{"formula": "Rb4La3AcTe8", "sg": "R-3m", "xc": "r²SCAN+rVV10", "principal component of the electric field gradient at the lanthanum site [×10²¹ V/m²]": 1.95, "electric field gradient asymmetry η at the lanthanum nucleus": 0.33, "La quadrupolar coupling constant CQ (absolute value) [MHz]": 9.69, "highest-frequency La NQR line [MHz]": 2.05, "principal component of the electric field gradient at the actinium site [×10²¹ V/m²]": 5.57, "electric field gradient asymmetry η at the actinium nucleus": 0.00}